Relaxed structures from a DFT study of the etch step (*O)3SiF + HF(g) + H2O(g) → (*O)2SiF2 + *OH + H2O(g) (HF breaking the Si-O back bond, with H2O as the proton's relay; biaxially strained by -4%) on α-cristobalite SiO2(101) with 4.9 single silanols per nm²

They can include metastable forms, forms that only their symmetry keeps from distorting, and reference structures, such as a clean host or a free molecule. Many lattices were held, and may come from another functional. Learned potentials proposed many of the starting structures, and made any amorphous part.

A slab (2 F, 18 H, 64 O and 32 Si atoms), relaxed in r2SCAN+rVV10 with the first 40 atoms held:
116
Lattice="12.3424 0 0 -1.9703 12.1841 0 0 0 25" pbc="T T F"
H 6.797 2.701 6
H 3.218 5.747 6
H -0.36 8.793 6
H 8.404 11.839 6
H 1.661 0.176 6.474
H 10.425 3.222 6.474
H 6.847 6.269 6.474
H 3.269 9.315 6.474
O 5.626 1.058 7.332
O 2.048 4.104 7.332
O 10.812 7.15 7.332
O 7.234 10.196 7.332
Si 6.325 2.44 7.355
Si 2.747 5.486 7.355
Si -0.831 8.532 7.355
Si 7.933 11.579 7.355
Si 2.164 0.283 7.843
O 8.896 0.497 7.774
Si 10.928 3.329 7.843
O 5.318 3.543 7.774
Si 7.35 6.375 7.843
O 1.74 6.589 7.774
Si 3.772 9.421 7.843
O 10.504 9.635 7.774
O 0 2.703 7.898
O 8.764 5.749 7.898
O 5.186 8.795 7.898
O 1.608 11.841 7.898
Si 5.022 0.016 8.345
O 2.288 1.766 8.29
Si 1.444 3.062 8.345
O 11.052 4.812 8.29
Si 10.209 6.108 8.345
O 7.474 7.858 8.29
Si 6.63 9.154 8.345
O 3.896 10.904 8.29
O 7.493 2.474 8.414
O 3.915 5.52 8.414
O 0.337 8.566 8.414
O 9.101 11.613 8.414
Si 8.747 1.617 8.919
Si 5.167 4.666 8.914
Si 1.586 7.709 8.922
Si 10.353 10.755 8.923
O 10.031 2.572 8.96
O 6.455 5.616 8.962
O 2.878 8.658 8.96
O -0.7 11.704 8.959
O 5.014 0.679 9.828
O 1.477 3.744 9.81
O 10.197 6.778 9.823
O 6.642 9.826 9.819
O 8.544 0.98 10.392
O 4.947 4.037 10.384
O 1.354 7.093 10.395
O 10.128 10.136 10.395
O 0.09 1.997 11.179
Si 0.766 3.465 11.223
O 5.256 8.123 11.247
Si 4.335 0.422 11.267
O 8.829 5.09 11.28
Si 9.527 6.551 11.269
Si 5.973 9.573 11.255
O 1.721 11.126 11.273
O -0.334 4.606 11.521
O 3.253 1.568 11.611
O 8.449 7.7 11.602
O 4.875 10.719 11.577
Si 9.133 1.156 11.896
Si 5.518 4.193 11.888
Si 1.927 7.212 11.908
Si -1.627 10.287 11.903
O 3.358 6.472 12.036
O -0.215 9.519 12.044
O 10.546 0.418 12.099
O 6.931 3.436 12.07
O 9.405 2.709 12.239
O 5.81 5.736 12.287
O 2.225 8.75 12.324
O -1.319 11.833 12.266
O 5.453 0.543 12.441
Si 12.05 0.953 12.362
O 1.845 3.575 12.424
Si 8.422 3.98 12.375
O 10.65 6.636 12.433
Si 4.842 7.025 12.356
O 7.058 9.695 12.443
Si 1.263 10.057 12.404
Si 3.113 2.655 12.817
Si -0.468 5.64 12.768
Si 8.324 8.757 12.842
Si 4.764 11.815 12.758
O 8.062 0.511 12.923
O 4.448 3.562 12.914
O 0.884 6.513 12.923
O 9.661 9.649 12.937
O -0.139 1.693 13.804
O 8.465 4.559 13.899
O 5.05 7.61 13.866
O 1.277 10.703 13.884
O 11.453 4.833 14.118
H 4.621 8.439 14.104
F 4.481 11.036 14.114
H 0.735 1.619 14.226
O 2.779 1.988 14.249
H -0.564 3.925 14.208
H 9.343 4.789 14.247
O 8.082 8.042 14.265
H 2.101 10.996 14.284
H 7.181 7.737 14.429
H 3.565 1.757 14.786
H 7.058 4.128 14.981
H 5.581 4.565 15.092
F 5.218 1.671 15.313
H 5.654 2.556 15.349
O 6.218 3.932 15.442

A slab (2 F, 18 H, 64 O and 32 Si atoms), relaxed in r2SCAN+rVV10 with the first 40 atoms held:
116
Lattice="12.3424 0 0 -1.9703 12.1841 0 0 0 25" pbc="T T F"
H 6.797 2.701 6
H 3.218 5.747 6
H -0.36 8.793 6
H 8.404 11.839 6
H 1.661 0.176 6.474
H 10.425 3.222 6.474
H 6.847 6.269 6.474
H 3.269 9.315 6.474
O 5.626 1.058 7.332
O 2.048 4.104 7.332
O 10.812 7.15 7.332
O 7.234 10.196 7.332
Si 6.325 2.44 7.355
Si 2.747 5.486 7.355
Si -0.831 8.532 7.355
Si 7.933 11.579 7.355
Si 2.164 0.283 7.843
O 8.896 0.497 7.774
Si 10.928 3.329 7.843
O 5.318 3.543 7.774
Si 7.35 6.375 7.843
O 1.74 6.589 7.774
Si 3.772 9.421 7.843
O 10.504 9.635 7.774
O 0 2.703 7.898
O 8.764 5.749 7.898
O 5.186 8.795 7.898
O 1.608 11.841 7.898
Si 5.022 0.016 8.345
O 2.288 1.766 8.29
Si 1.444 3.062 8.345
O 11.052 4.812 8.29
Si 10.209 6.108 8.345
O 7.474 7.858 8.29
Si 6.63 9.154 8.345
O 3.896 10.904 8.29
O 7.493 2.474 8.414
O 3.915 5.52 8.414
O 0.337 8.566 8.414
O 9.101 11.613 8.414
Si 8.744 1.612 8.918
Si 5.163 4.666 8.91
Si 1.587 7.71 8.926
Si 10.352 10.757 8.922
O 10.029 2.571 8.96
O 6.459 5.606 8.966
O 2.878 8.656 8.96
O -0.7 11.706 8.959
O 5.081 0.672 9.822
O 1.493 3.752 9.809
O 10.201 6.759 9.83
O 6.616 9.837 9.814
O 8.526 0.957 10.373
O 4.892 4.048 10.381
O 1.356 7.115 10.414
O 10.132 10.154 10.403
Si 4.402 0.366 11.243
O 0.143 1.987 11.17
Si 0.809 3.457 11.23
O 1.72 11.097 11.196
O 8.856 5.09 11.346
Si 9.545 6.554 11.285
O 5.225 8.192 11.271
Si 5.93 9.667 11.267
O 3.303 1.533 11.515
O -0.295 4.583 11.555
O 8.464 7.701 11.596
O 4.905 10.85 11.613
Si 9.118 1.087 11.873
Si 5.501 4.21 11.861
Si 1.928 7.218 11.931
Si -1.634 10.297 11.914
O 10.566 0.396 12.019
O 6.91 3.434 11.998
O 3.364 6.494 12.053
O -0.217 9.539 12.053
O 9.384 2.657 12.204
Si 12.042 0.954 12.337
O 5.782 5.744 12.275
O -1.311 11.839 12.308
O 1.916 3.543 12.42
Si 8.41 3.925 12.352
O 10.683 6.645 12.432
Si 4.848 7.07 12.366
O 2.202 8.754 12.383
O 7.067 9.714 12.423
Si 1.27 10.074 12.367
O 5.414 0.484 12.492
Si 3.152 2.559 12.751
Si -0.457 5.631 12.786
Si 8.309 8.766 12.825
O 8.123 0.436 12.942
O 4.498 3.48 12.936
O 0.899 6.496 12.946
O 9.66 9.645 12.943
Si 4.738 11.805 13.012
O -0.208 1.72 13.779
O 1.36 10.853 13.805
O 8.346 4.375 13.93
O 5.07 7.649 13.871
H 4.807 8.571 14.017
F 4.457 10.491 13.951
O 2.821 1.764 14.132
O 11.442 4.816 14.125
H 3.073 0.826 14.154
H 0.665 1.668 14.2
H -0.627 3.886 14.167
O 8.06 8.033 14.242
H 5.602 3.082 14.309
H 9.177 4.67 14.333
H 7.147 7.748 14.394
H 2.119 10.62 14.354
F 6.462 0.472 14.642
H 7.132 3.334 14.683
H 6.458 1.693 14.761
O 6.327 2.802 14.917

A slab (2 F, 18 H, 64 O and 32 Si atoms), relaxed in r2SCAN+rVV10 with the first 40 atoms held:
116
Lattice="12.3424 0 0 -1.9703 12.1841 0 0 0 25" pbc="T T F"
H 6.797 2.701 6
H 3.218 5.747 6
H -0.36 8.793 6
H 8.404 11.839 6
H 1.661 0.176 6.474
H 10.425 3.222 6.474
H 6.847 6.269 6.474
H 3.269 9.315 6.474
O 5.626 1.058 7.332
O 2.048 4.104 7.332
O 10.812 7.15 7.332
O 7.234 10.196 7.332
Si 6.325 2.44 7.355
Si 2.747 5.486 7.355
Si -0.831 8.532 7.355
Si 7.933 11.579 7.355
Si 2.164 0.283 7.843
O 8.896 0.497 7.774
Si 10.928 3.329 7.843
O 5.318 3.543 7.774
Si 7.35 6.375 7.843
O 1.74 6.589 7.774
Si 3.772 9.421 7.843
O 10.504 9.635 7.774
O 0 2.703 7.898
O 8.764 5.749 7.898
O 5.186 8.795 7.898
O 1.608 11.841 7.898
Si 5.022 0.016 8.345
O 2.288 1.766 8.29
Si 1.444 3.062 8.345
O 11.052 4.812 8.29
Si 10.209 6.108 8.345
O 7.474 7.858 8.29
Si 6.63 9.154 8.345
O 3.896 10.904 8.29
O 7.493 2.474 8.414
O 3.915 5.52 8.414
O 0.337 8.566 8.414
O 9.101 11.613 8.414
Si 8.745 1.614 8.923
Si 5.167 4.665 8.909
Si 1.587 7.709 8.923
Si 10.351 10.756 8.92
O 10.033 2.567 8.959
O 6.454 5.613 8.961
O 2.872 8.664 8.96
O -0.697 11.702 8.959
O 1.485 3.784 9.785
O 10.19 6.749 9.834
O 6.617 9.847 9.803
O 5.042 0.64 9.871
O 8.518 0.979 10.385
O 4.942 3.995 10.36
O 1.358 7.092 10.397
O 10.131 10.139 10.392
O 0.189 1.964 11.112
Si 0.761 3.47 11.178
Si 5.923 9.675 11.246
Si 4.417 0.389 11.326
O 8.819 5.042 11.296
Si 9.509 6.508 11.277
O 5.163 8.24 11.271
O 1.766 11.127 11.368
O -0.38 4.557 11.5
O 8.443 7.672 11.594
O 4.923 10.899 11.575
O 3.424 1.582 11.752
Si 5.524 4.253 11.845
Si 9.141 1.089 11.88
Si 1.929 7.172 11.913
Si -1.628 10.277 11.898
O 10.603 0.415 11.958
O 3.374 6.466 12.027
O -0.212 9.509 12.026
O 6.885 3.426 12.11
O 5.854 5.805 12.095
Si 12.08 0.946 12.295
O 9.356 2.648 12.264
Si 4.858 7.058 12.325
O -1.29 11.819 12.278
O 1.853 3.619 12.357
Si 8.402 3.942 12.411
O 10.641 6.598 12.437
O 2.186 8.701 12.391
O 7.072 9.709 12.391
Si 1.263 10.021 12.44
O 5.536 0.453 12.62
Si 3.12 2.767 12.832
Si -0.486 5.588 12.757
Si 8.307 8.752 12.811
O 4.427 3.715 12.915
O 0.879 6.444 12.902
O 9.661 9.632 12.926
O 8.22 0.346 12.954
Si 4.92 11.597 13.119
H 5.383 1.154 13.357
O -0.167 1.726 13.725
F 4.632 10.119 13.783
O 8.429 4.533 13.916
O 5.118 7.505 13.863
O 1.366 10.756 13.884
H 11.712 3.828 14.129
O 11.473 4.768 14.107
H 4.871 8.418 14.076
H 0.705 1.71 14.155
O 8.063 8.057 14.243
O 2.673 2.167 14.272
H 9.293 4.777 14.276
H 7.196 7.641 14.36
H 5.675 2.902 14.575
O 5.353 2.001 14.701
H 1.389 10.21 14.673
F 4.715 12.148 14.689
H 3.398 1.861 14.835
H 6.066 1.458 15.089

A slab (2 F, 18 H, 64 O and 32 Si atoms), relaxed in r2SCAN+rVV10 with the first 40 atoms held:
116
Lattice="12.3424 0 0 -1.9703 12.1841 0 0 0 25" pbc="T T F"
H 6.797 2.701 6
H 3.218 5.747 6
H -0.36 8.793 6
H 8.404 11.839 6
H 1.661 0.176 6.474
H 10.425 3.222 6.474
H 6.847 6.269 6.474
H 3.269 9.315 6.474
O 5.626 1.058 7.332
O 2.048 4.104 7.332
O 10.812 7.15 7.332
O 7.234 10.196 7.332
Si 6.325 2.44 7.355
Si 2.747 5.486 7.355
Si -0.831 8.532 7.355
Si 7.933 11.579 7.355
Si 2.164 0.283 7.843
O 8.896 0.497 7.774
Si 10.928 3.329 7.843
O 5.318 3.543 7.774
Si 7.35 6.375 7.843
O 1.74 6.589 7.774
Si 3.772 9.421 7.843
O 10.504 9.635 7.774
O 0 2.703 7.898
O 8.764 5.749 7.898
O 5.186 8.795 7.898
O 1.608 11.841 7.898
Si 5.022 0.016 8.345
O 2.288 1.766 8.29
Si 1.444 3.062 8.345
O 11.052 4.812 8.29
Si 10.209 6.108 8.345
O 7.474 7.858 8.29
Si 6.63 9.154 8.345
O 3.896 10.904 8.29
O 7.493 2.474 8.414
O 3.915 5.52 8.414
O 0.337 8.566 8.414
O 9.101 11.613 8.414
Si 8.74 1.607 8.94
Si 5.168 4.668 8.909
Si 1.589 7.709 8.927
Si 10.352 10.757 8.918
O 10.03 2.562 8.96
O 6.457 5.616 8.961
O 2.874 8.666 8.96
O -0.696 11.703 8.962
O 5.022 0.693 9.815
O 1.502 3.736 9.814
O 10.231 6.761 9.826
O 6.564 9.908 9.776
O 8.521 0.988 10.429
O 4.953 4.04 10.38
O 1.399 7.09 10.409
O 10.123 10.143 10.389
O 0.135 1.97 11.165
Si 0.796 3.44 11.223
O 5.333 8.141 11.227
Si 4.507 0.47 11.311
O 8.914 5.034 11.289
Si 9.591 6.502 11.281
Si 6.021 9.603 11.254
O -0.304 4.57 11.539
O 1.989 11.164 11.486
O 8.501 7.628 11.619
O 3.4 1.558 11.735
O 4.905 10.662 11.797
Si 9.124 1.12 11.939
Si 5.561 4.249 11.862
Si 1.988 7.198 11.92
O -0.106 9.578 11.876
Si -1.558 10.278 11.865
O 10.563 0.397 12.041
O 3.437 6.489 12.042
O 6.948 3.446 12.053
O 5.887 5.778 12.231
O 5.826 0.733 12.285
Si 12.055 0.928 12.336
O 9.404 2.669 12.299
O 7.266 9.74 12.26
O -1.293 11.823 12.272
O 1.877 3.543 12.428
Si 8.448 3.963 12.402
O 10.722 6.614 12.436
Si 4.92 7.064 12.355
O 2.265 8.727 12.37
Si 1.327 10.043 12.453
Si -0.408 5.611 12.785
Si 8.421 8.749 12.799
Si 3.179 2.711 12.86
O 4.498 3.64 12.916
O 0.956 6.466 12.924
O 9.808 9.565 12.924
H 5.792 1.437 12.972
O 8.161 0.478 13.078
Si 5.035 11.524 13.174
O -0.161 1.681 13.781
O 8.428 4.551 13.913
O 5.155 7.652 13.85
H 5.073 8.6 14.032
O 1.148 10.582 13.963
O 11.528 4.81 14.141
H -0.543 3.882 14.194
O 8.107 8.119 14.247
F 5.732 10.44 14.175
F 3.795 11.628 14.228
H 0.667 1.539 14.261
O 2.895 2.085 14.329
H 9.282 4.808 14.29
H 7.224 7.742 14.364
H 1.932 10.937 14.395
O 5.896 2.129 14.723
H 6.283 3.014 14.69
H 3.685 1.959 14.871
H 6.492 1.609 15.274

A slab (2 F, 18 H, 64 O and 32 Si atoms), relaxed in r2SCAN+rVV10 with the first 40 atoms held:
116
Lattice="12.3424 0 0 -1.9703 12.1841 0 0 0 25" pbc="T T F"
H 6.797 2.701 6
H 3.218 5.747 6
H -0.36 8.793 6
H 8.404 11.839 6
H 1.661 0.176 6.474
H 10.425 3.222 6.474
H 6.847 6.269 6.474
H 3.269 9.315 6.474
O 5.626 1.058 7.332
O 2.048 4.104 7.332
O 10.812 7.15 7.332
O 7.234 10.196 7.332
Si 6.325 2.44 7.355
Si 2.747 5.486 7.355
Si -0.831 8.532 7.355
Si 7.933 11.579 7.355
Si 2.164 0.283 7.843
O 8.896 0.497 7.774
Si 10.928 3.329 7.843
O 5.318 3.543 7.774
Si 7.35 6.375 7.843
O 1.74 6.589 7.774
Si 3.772 9.421 7.843
O 10.504 9.635 7.774
O 0 2.703 7.898
O 8.764 5.749 7.898
O 5.186 8.795 7.898
O 1.608 11.841 7.898
Si 5.022 0.016 8.345
O 2.288 1.766 8.29
Si 1.444 3.062 8.345
O 11.052 4.812 8.29
Si 10.209 6.108 8.345
O 7.474 7.858 8.29
Si 6.63 9.154 8.345
O 3.896 10.904 8.29
O 7.493 2.474 8.414
O 3.915 5.52 8.414
O 0.337 8.566 8.414
O 9.101 11.613 8.414
Si 8.739 1.611 8.938
Si 5.169 4.665 8.917
Si 1.588 7.708 8.924
Si 10.353 10.756 8.922
O 10.033 2.561 8.96
O 6.456 5.617 8.959
O 2.876 8.661 8.961
O -0.698 11.703 8.963
O 5.015 0.713 9.803
O 1.489 3.748 9.806
O 10.28 6.765 9.818
O 6.542 9.891 9.794
O 8.516 1.014 10.434
O 4.976 4.043 10.397
O 1.377 7.077 10.395
O 10.125 10.146 10.399
O 0.135 1.973 11.168
Si 0.776 3.454 11.209
O 8.905 5 11.188
Si 9.6 6.459 11.237
O 5.379 8.071 11.234
Si 4.452 0.52 11.294
Si 6.042 9.537 11.279
O 1.941 11.191 11.41
O -0.335 4.58 11.516
O 8.504 7.586 11.547
O 3.26 1.569 11.648
Si 9.117 1.15 11.94
Si 5.543 4.221 11.902
Si 1.969 7.21 11.902
O -0.108 9.593 11.919
Si -1.566 10.27 11.884
O 10.551 0.421 12.044
O 3.405 6.48 12.032
O 4.989 10.573 11.974
O 6.956 3.477 12.137
O 5.691 0.857 12.276
Si 12.045 0.942 12.346
O 9.397 2.691 12.339
O 5.847 5.749 12.304
O 2.268 8.743 12.304
O 7.309 9.699 12.264
O -1.335 11.813 12.314
O 1.846 3.607 12.415
Si 8.461 4.003 12.384
O 10.674 6.576 12.447
Si 4.879 7.043 12.386
Si 1.354 10.072 12.415
Si 3.108 2.693 12.811
Si -0.416 5.608 12.772
Si 8.439 8.668 12.752
O 4.462 3.574 12.921
O 0.921 6.498 12.911
O 9.812 9.497 12.926
O 8.165 0.494 13.079
H 5.572 1.313 13.127
Si 5.325 11.355 13.349
O -0.168 1.71 13.783
O 8.593 4.753 13.83
O 4.919 7.724 13.85
O 1.268 10.619 13.936
O 11.539 4.792 14.13
O 7.954 7.935 14.121
H 0.698 1.628 14.216
H -0.515 3.866 14.174
H 9.503 4.759 14.179
H 8.172 6.994 14.194
H 5.789 7.953 14.21
O 2.741 2.05 14.257
F 4.019 11.542 14.252
F 6.142 10.495 14.404
H 2.11 10.788 14.372
H 3.497 1.764 14.791
O 5.485 1.927 14.911
H 5.74 2.857 14.905
H 6.125 1.464 15.463

A slab (2 F, 18 H, 64 O and 32 Si atoms), relaxed in r2SCAN+rVV10 with the first 40 atoms held:
116
Lattice="12.3424 0 0 -1.9703 12.1841 0 0 0 25" pbc="T T F"
H 6.797 2.701 6
H 3.218 5.747 6
H -0.36 8.793 6
H 8.404 11.839 6
H 1.661 0.176 6.474
H 10.425 3.222 6.474
H 6.847 6.269 6.474
H 3.269 9.315 6.474
O 5.626 1.058 7.332
O 2.048 4.104 7.332
O 10.812 7.15 7.332
O 7.234 10.196 7.332
Si 6.325 2.44 7.355
Si 2.747 5.486 7.355
Si -0.831 8.532 7.355
Si 7.933 11.579 7.355
Si 2.164 0.283 7.843
O 8.896 0.497 7.774
Si 10.928 3.329 7.843
O 5.318 3.543 7.774
Si 7.35 6.375 7.843
O 1.74 6.589 7.774
Si 3.772 9.421 7.843
O 10.504 9.635 7.774
O 0 2.703 7.898
O 8.764 5.749 7.898
O 5.186 8.795 7.898
O 1.608 11.841 7.898
Si 5.022 0.016 8.345
O 2.288 1.766 8.29
Si 1.444 3.062 8.345
O 11.052 4.812 8.29
Si 10.209 6.108 8.345
O 7.474 7.858 8.29
Si 6.63 9.154 8.345
O 3.896 10.904 8.29
O 7.493 2.474 8.414
O 3.915 5.52 8.414
O 0.337 8.566 8.414
O 9.101 11.613 8.414
Si 8.746 1.622 8.918
Si 5.161 4.662 8.92
Si 1.589 7.71 8.921
Si 10.35 10.752 8.918
O 10.038 2.565 8.962
O 6.454 5.607 8.959
O 2.876 8.664 8.959
O -0.703 11.703 8.961
O 5.064 0.684 9.818
O 1.431 3.732 9.824
O 10.266 6.774 9.818
O 6.628 9.822 9.826
O 8.536 1.025 10.411
O 4.893 4.026 10.378
O 1.379 7.098 10.396
O 10.097 10.114 10.378
Si 4.357 0.414 11.233
O 8.838 5.047 11.156
Si 9.561 6.493 11.234
O 1.689 11.143 11.195
O 0.119 2.005 11.275
Si 0.777 3.488 11.275
O 5.295 8.077 11.252
Si 5.981 9.535 11.274
O 3.263 1.553 11.54
O 8.468 7.647 11.519
O -0.322 4.605 11.637
O 4.895 10.686 11.63
Si 9.106 1.203 11.914
Si 5.497 4.156 11.878
Si 1.943 7.244 11.912
Si -1.648 10.234 11.88
O 6.924 3.405 11.956
O -0.216 9.504 11.992
O 10.512 0.444 12.124
O 3.359 6.495 12.075
O -1.355 11.783 12.245
Si 8.373 4.032 12.323
O 5.796 5.694 12.26
O 2.232 8.794 12.305
Si 1.258 10.075 12.328
O 5.449 0.516 12.432
Si 12.037 0.912 12.378
O 9.357 2.738 12.356
O 1.906 3.589 12.431
Si 4.857 7.006 12.396
O 7.097 9.654 12.442
O 10.609 6.574 12.462
Si 3.127 2.599 12.777
Si 8.33 8.659 12.779
Si 4.759 11.795 12.788
O 4.482 3.461 12.927
Si -0.444 5.673 12.872
O 0.87 6.61 12.92
O 9.664 9.565 12.925
O 8.055 0.52 12.951
O 8.396 4.846 13.723
O 1.344 10.852 13.765
O -0.2 1.499 13.897
O 4.953 7.653 13.871
O 2.705 1.785 14.127
O 7.944 7.841 14.127
H 3.034 0.877 14.205
H 0.697 1.688 14.229
H 8.202 6.904 14.15
H 5.842 7.778 14.234
F 4.515 11.121 14.193
O -0.551 5.004 14.32
H 8.761 4.387 14.511
H 1.805 10.393 14.475
H 11.034 4.514 14.67
H 9.208 0.862 14.814
H 10.74 1.203 14.885
O 9.885 1.274 15.37
H 9.736 2.616 15.519
F 9.715 3.644 15.603

A slab (2 F, 18 H, 64 O and 32 Si atoms), relaxed in r2SCAN+rVV10 with the first 40 atoms held:
116
Lattice="12.3424 0 0 -1.9703 12.1841 0 0 0 25" pbc="T T F"
H 6.797 2.701 6
H 3.218 5.747 6
H -0.36 8.793 6
H 8.404 11.839 6
H 1.661 0.176 6.474
H 10.425 3.222 6.474
H 6.847 6.269 6.474
H 3.269 9.315 6.474
O 5.626 1.058 7.332
O 2.048 4.104 7.332
O 10.812 7.15 7.332
O 7.234 10.196 7.332
Si 6.325 2.44 7.355
Si 2.747 5.486 7.355
Si -0.831 8.532 7.355
Si 7.933 11.579 7.355
Si 2.164 0.283 7.843
O 8.896 0.497 7.774
Si 10.928 3.329 7.843
O 5.318 3.543 7.774
Si 7.35 6.375 7.843
O 1.74 6.589 7.774
Si 3.772 9.421 7.843
O 10.504 9.635 7.774
O 0 2.703 7.898
O 8.764 5.749 7.898
O 5.186 8.795 7.898
O 1.608 11.841 7.898
Si 5.022 0.016 8.345
O 2.288 1.766 8.29
Si 1.444 3.062 8.345
O 11.052 4.812 8.29
Si 10.209 6.108 8.345
O 7.474 7.858 8.29
Si 6.63 9.154 8.345
O 3.896 10.904 8.29
O 7.493 2.474 8.414
O 3.915 5.52 8.414
O 0.337 8.566 8.414
O 9.101 11.613 8.414
Si 8.746 1.62 8.917
Si 5.165 4.663 8.918
Si 1.587 7.707 8.925
Si 10.351 10.755 8.922
O 10.034 2.569 8.96
O 6.456 5.612 8.959
O 2.875 8.661 8.96
O -0.7 11.703 8.961
O 5.011 0.678 9.826
O 1.482 3.738 9.813
O 10.247 6.78 9.816
O 6.612 9.827 9.826
O 8.533 1.004 10.394
O 4.939 4.023 10.38
O 1.369 7.078 10.397
O 10.106 10.149 10.398
O 0.102 2.007 11.211
Si 0.784 3.474 11.232
O 8.873 5.055 11.227
Si 9.557 6.518 11.24
O 5.278 8.083 11.24
Si 4.333 0.428 11.266
Si 5.959 9.543 11.272
O 1.688 11.147 11.27
O -0.316 4.616 11.526
O 8.464 7.663 11.536
O 3.239 1.565 11.608
O 4.859 10.672 11.654
Si 9.129 1.168 11.893
Si 5.536 4.179 11.88
Si 1.941 7.202 11.912
Si -1.649 10.271 11.906
O 6.953 3.415 12.017
O -0.232 9.511 12.013
O 10.541 0.414 12.061
O 3.368 6.469 12.061
O 5.833 5.721 12.247
O 9.409 2.709 12.295
O 2.201 8.747 12.314
O -1.351 11.811 12.313
O 5.466 0.559 12.421
Si 12.038 0.947 12.367
O 1.867 3.588 12.432
Si 8.425 3.994 12.356
O 10.639 6.611 12.444
Si 4.859 7.008 12.385
O 7.075 9.66 12.44
Si 1.252 10.051 12.375
Si 3.136 2.662 12.806
Si -0.453 5.637 12.785
Si 8.319 8.691 12.785
Si 4.761 11.822 12.778
O 8.069 0.51 12.915
O 4.487 3.526 12.913
O 0.891 6.514 12.931
O 9.651 9.591 12.934
O -0.066 1.606 13.836
O 8.54 4.724 13.812
O 1.363 10.769 13.825
O 4.937 7.653 13.861
H -0.356 2.517 13.998
O -0.761 4.793 14.142
O 7.936 7.881 14.142
H 8.25 6.967 14.211
H 5.821 7.784 14.234
F 4.496 11.214 14.22
O 2.949 1.979 14.27
H 2.082 1.588 14.45
H 10.638 4.765 14.369
H 7.98 4.282 14.493
H 1.598 10.22 14.578
H 4.505 1.656 15.15
H 5.703 0.676 15.307
H 6.287 2.649 15.433
F 6.91 3.429 15.407
O 5.376 1.541 15.582

A slab (2 F, 18 H, 64 O and 32 Si atoms), relaxed in r2SCAN+rVV10 with the first 40 atoms held:
116
Lattice="12.3424 0 0 -1.9703 12.1841 0 0 0 25" pbc="T T F"
H 6.797 2.701 6
H 3.218 5.747 6
H -0.36 8.793 6
H 8.404 11.839 6
H 1.661 0.176 6.474
H 10.425 3.222 6.474
H 6.847 6.269 6.474
H 3.269 9.315 6.474
O 5.626 1.058 7.332
O 2.048 4.104 7.332
O 10.812 7.15 7.332
O 7.234 10.196 7.332
Si 6.325 2.44 7.355
Si 2.747 5.486 7.355
Si -0.831 8.532 7.355
Si 7.933 11.579 7.355
Si 2.164 0.283 7.843
O 8.896 0.497 7.774
Si 10.928 3.329 7.843
O 5.318 3.543 7.774
Si 7.35 6.375 7.843
O 1.74 6.589 7.774
Si 3.772 9.421 7.843
O 10.504 9.635 7.774
O 0 2.703 7.898
O 8.764 5.749 7.898
O 5.186 8.795 7.898
O 1.608 11.841 7.898
Si 5.022 0.016 8.345
O 2.288 1.766 8.29
Si 1.444 3.062 8.345
O 11.052 4.812 8.29
Si 10.209 6.108 8.345
O 7.474 7.858 8.29
Si 6.63 9.154 8.345
O 3.896 10.904 8.29
O 7.493 2.474 8.414
O 3.915 5.52 8.414
O 0.337 8.566 8.414
O 9.101 11.613 8.414
Si 8.746 1.622 8.918
Si 5.161 4.662 8.92
Si 1.589 7.71 8.922
Si 10.349 10.752 8.918
O 10.038 2.566 8.963
O 6.454 5.608 8.959
O 2.876 8.665 8.959
O -0.703 11.703 8.961
O 5.065 0.681 9.82
O 1.432 3.733 9.823
O 10.266 6.775 9.818
O 6.627 9.822 9.826
O 8.537 1.024 10.409
O 4.894 4.025 10.378
O 1.38 7.098 10.398
O 10.094 10.111 10.376
Si 4.361 0.416 11.237
O 8.837 5.048 11.156
Si 9.561 6.494 11.234
O 1.69 11.147 11.206
O 0.121 2.005 11.27
Si 0.778 3.487 11.274
O 5.294 8.08 11.254
Si 5.981 9.538 11.274
O 3.268 1.557 11.541
O 8.468 7.648 11.52
O -0.324 4.601 11.638
O 4.895 10.689 11.629
Si 9.107 1.204 11.912
Si 5.499 4.158 11.877
Si 1.943 7.244 11.914
Si -1.649 10.232 11.876
O 6.925 3.405 11.955
O -0.218 9.497 11.984
O 10.514 0.444 12.121
O 3.36 6.497 12.08
O -1.353 11.781 12.239
Si 8.374 4.031 12.322
O 5.798 5.696 12.255
O 2.227 8.794 12.312
Si 1.252 10.074 12.33
O 5.452 0.517 12.437
Si 12.04 0.911 12.373
O 9.359 2.739 12.352
O 1.907 3.589 12.431
Si 4.86 7.007 12.398
O 7.098 9.656 12.441
O 10.611 6.575 12.461
Si 3.13 2.602 12.778
Si 8.33 8.662 12.779
Si 4.761 11.794 12.792
O 8.058 0.521 12.95
O 4.484 3.466 12.928
Si -0.444 5.67 12.871
O 0.87 6.606 12.92
O 9.665 9.567 12.926
O 8.397 4.843 13.724
O 1.33 10.86 13.763
O -0.194 1.496 13.893
O 4.962 7.648 13.873
O 2.71 1.789 14.129
O 7.946 7.844 14.127
H 3.048 0.885 14.209
H 0.704 1.685 14.223
H 8.206 6.907 14.152
H 5.853 7.774 14.233
F 4.529 11.121 14.197
O -0.553 5.005 14.321
H 8.766 4.38 14.507
H 1.622 10.35 14.524
H 11.04 4.496 14.662
H 9.21 0.848 14.79
H 10.741 1.184 14.879
O 9.883 1.253 15.357
H 9.738 2.595 15.503
F 9.722 3.624 15.587
